Simulation summary

bulkward diffusion of N at tetragonal-phase MoSi2(110) (Mo/Si termination), N overlayer of areal density 9.3 nm⁻² (5 atoms per cell), most weakly held atom penetrating from its optimal site no more than 2.15 Å beneath the surface to its optimal site 2.15 to 4.3 Å beneath it, remainder left adsorbed by r²SCAN+rVV10 + harmonic transition-state theory on rescaled rev-vdW-DF2 geometries and vibrations (remark: not checked against measurements; the layer reconstructs the surface, and other reconstructions may be lower; a whole plane shifted sideways, so it may depend on the slab's size) → decimal logarithm of the rate constant k in reciprocal seconds at 200 °C -29.5, decimal logarithm of the rate constant k in reciprocal seconds at 300 °C -22.0, decimal logarithm of the rate constant k in reciprocal seconds at 400 °C -16.8
Ru diffusion along the Σ11 (113)[1-10] symmetric tilt grain boundary in fcc Cu by PBEsol (remark: the same calculation in r2SCAN missed its lab check) → segregation energy relative to the most stable site in bulk Cu (negative = favourable) 0.00 eV
hexagonal GaN, La_{Ga} defect, defect charge +1, spin moment 1 μ_B, 1×10²⁰ defects per cm³, phonon-electron scattering not included by r²SCAN + T-matrix and Boltzmann transport (remark: this method missed its lab check on dopants that give free carriers; the defect's scattering is probably a little low; leaves out scattering by the defect's spin or reorientation; rough, as its electronic state depends on the k-points; sensitive to a small gap between the defect's levels) → mean defect scattering rate of 1 THz phonons 1.7 ns⁻¹, mean defect scattering rate of 1.5 THz phonons 150 ns⁻¹, mean defect scattering rate of 2 THz phonons 75 ns⁻¹, mean defect scattering rate of 3 THz phonons 100 ns⁻¹, mean defect scattering rate of 4 THz phonons 56 ns⁻¹, mean defect scattering rate of 6 THz phonons 63 ns⁻¹
LiNbO3-type LiTaO3, Pt_{i} defect by DD-RSH-CAM (remark: the guest may have taken a host atom's site) → nearest-neighbour Pt–O distance, charge state +6 1.94 Å, nearest-neighbour Pt–O distance, charge state +5 1.95 Å, nearest-neighbour Pt–O distance, charge state +4 1.98 Å, nearest-neighbour Pt–O distance, charge state +2 2.05 Å
amorphous phase of In-Ga-Zn-O with 5:1:3 cation stoichiometry, O atom (bonded to 2 In and 1 Ga; 3.79 Å from the defect) at an O vacancy with one H 3.7 Å away (charge +1; as H on metal; the missing O was bonded to 3 In and 1 Zn; the metals nearest to the vacant site are Zn at 1.6 Å, In at 2.1 Å, In at 2.6 Å, Zn at 3.0 Å and In at 3.0 Å) by HSE06 on r²SCAN geometries (remark: such values missed their lab check; a learned potential made the glass) → ¹⁷O quadrupolar coupling constant C_Q 3.85 MHz
the reaction Al(C2H5)3* + ZrF4* → Al(C2H5)3F* + ZrF3* on Al-terminated D023-ZrAl3(110) by optB88-vdW//rev-vdW-DF2 (remark: this method puts whole depositions too far uphill) → reaction energy relative to isolated adsorbed species, without coadsorbate interactions 0.60 eV
metal–ligand bond scission on Rh(111) (Rh(cyclo[CCHCHCHCH])(cod)* → Rh(cod)* + cyclo[CCHCHCHCH]*), cod: 1,5-cyclooctadiene by harmonic transition-state theory on optB88-vdW//rev-vdW-DF2 (remark: the same calculation in rev-vdW-DF2 missed its lab check on barriers; an adsorbate's ring lies on the surface, and has nearly left its metal) → log10 of the rate constant of the forward reaction in s⁻¹ at 200 °C 6.2, log10 of the rate constant of the forward reaction in s⁻¹ at 300 °C 7.4, log10 of the rate constant of the forward reaction in s⁻¹ at 400 °C 8.3
F monomer on bare MgO(100) by rev-vdW-DF2 (remark: not checked against measurements) → adatom adsorption energy, E_ads = E(slab+atom) − E(slab) − E(atom) -2.331 eV
surface step Rh(CH2CHCH2)(CO)2(ads) → Rh(CH2CHCH2)(CO)(ads) + CO(ads) on Al/Rh-terminated RhAl(110) with a preadsorbed CH2CHCH2 coverage of 2.0 nm⁻², 1.01 nm² of surface per periodic cell by harmonic transition-state theory on RPBE//rev-vdW-DF2 (remark: may be too fast, as any rise to the separated fragments isn't counted) → log10 of the rate constant of the forward reaction in s⁻¹ at 200 °C 12.8, log10 of the rate constant of the forward reaction in s⁻¹ at 300 °C 12.9, log10 of the rate constant of the forward reaction in s⁻¹ at 400 °C 13.0, log10 of the unblocked reaction probability per gas-surface encounter at 300 °C (no blocking by the layer) -1.1
SiO2 on Si0.75Ge0.25(001) coherently strained to Si, Si dangling bond (backed by two Si and one Ge, a model of the Pb1 centre) with added H near the interface, d_int = 1.0 Å (in Si0.75Ge0.25, from interface #1) by HISS (remark: one site in one model; a lower structure may be missing; the same calculation in HSE06 missed its lab check) → E_pass (vs. H2 molecules, E_F at Si0.75Ge0.25 midgap, exothermic if negative) -1.13 eV
interstitially incorporated Re in amorphous Cu50Zr50, largest interstitial voids as initial sites, relaxed, arithmetic mean over sites by RPBE on r²SCAN geometries (remark: the same calculation in r2SCAN missed its lab check; a learned potential made the glass; single hops understate the barrier to diffusion) → min E_m (single hop) 0.76 eV
borosilicate glass with an atomic ratio B:Si = 4:15 (modeled as Si30B8O72), reaction Si-O + HCl → Si-Cl + H-O of one molecule with one Si-O bond, one representative site, d(Si–O) = 1.62 Å, ∠Si–O–Si = 151°, attacked Si bound to 4 O, leaving O to 2 Si by transition-state theory on r²SCAN+rVV10 (remark: not checked against measurements; the glass is a bond-switching model; may be several orders of magnitude too high; rough, as the saddle's unstable mode wasn't resolved; no tunnelling or back reaction) → log₁₀ k (k in s⁻¹, from the reactant complex, 25 °C) -22.7, log₁₀ k_eff (effective rate per bond in s⁻¹, equilibrium with 1 bar gas, 25 °C) -22.9